First-principles data

When Ge substituting for N (next to 3 Ga and 1 Sc) in ScIn$_2$Ga$_3$N$_6$ in P3m1 (1-in-24 replacement) is calculated with r2SCAN+D3(BJ)-ATM (remark: doubtful), the net spin moment of the cell is 0.000 μB and the largest spin moment on one atom is 0.000 μB.
When In substituting for Sn in a sheet of HfSn2S6 (1 in 8) is calculated with r2SCAN+rVV10, the calculated widest gap near the Fermi level is 1.331 eV and the calculated gap between filled and empty levels is 0.000 eV.
We ran SevenNet-0 (machine-learned potential) on Sc6FeCoAg4 in Amm2 and found that its bulk modulus is 73 GPa.
When the (110) MgMnBi$_2$S$_4$Br$_2$ surface in C2/m (11.1 Å thick) is calculated with HISS (remark: not the ground state), the largest spin moment on one atom is 4.613 μB.
When Ge substituting for Sb (4-fold site) in Ca$_2$IrNi$_4$Sb$_3$ in C222 (1-in-9 replacement) is calculated with r2SCAN+SOC, the density of states within about 0.4 eV of the Fermi level is 0.787 states/eV per atom.
When Re substituting for W in W in Im-3m (1 in 32) is calculated with DFT-HSE06, the substitution energy is 0.14 eV.
When BaInGaO$_4$ in Imma is calculated with DFT-r2SCAN, the formation energy is -2.13 eV/atom.
We ran DFT-HSE06 on the (100) La$_2$Sb surface in Pnma (10.3 Å thick) and found that its density of states within about 0.2 eV of the Fermi level is 0.866 states/eV per atom.
When Sc2Pd2Ag in P4/mbm is calculated with optB88-vdW, the density of states within about 0.4 eV of the Fermi level is 0.719 states/eV per atom.
We ran optB88-vdW on the (11-20) surface of ZnMoN2 in P63mc (4.3 Å film) and found that its electron affinity is 4.91 eV.
We ran DFT-r2SCAN on Cd4At7Cl in P1 and found that its bulk modulus is 7 GPa.
When FeSnPb$_2$O$_6$ in R3 is calculated with DFT-r2SCAN, the density of states within about 0.4 eV of the Fermi level is 0.214 states/eV per atom, the spin polarisation near the Fermi level is 98.84 % and the largest spin moment on one atom is 3.459 μB.
When Bi substituting for Te (site 3 of 4) in a sheet of Hf5Se6Te4 (1 in 8) is calculated with DFT-HSE06, the calculated gap between filled and empty levels is 0.000 eV.
We ran DFT-r2SCAN on InHf$_2$Zr$_3$N$_4$ in C2/m and found that its density of states within about 0.4 eV of the Fermi level is 0.455 states/eV per atom and its energy of mixing from InHf5N4 and InZr5N4 in the C2/m structure is -7.408 meV/atom.
Experiment gives W3Si (Pm-3n) a = 4.91 Å (A15). When A15 W$_3$Si is calculated with DFT-r2SCAN, the lattice constant a is 4.913 Å.
When TiNi$_6$Al in P4/mmm is calculated with r2SCAN+rVV10, the calculated band gap is 0.00 eV.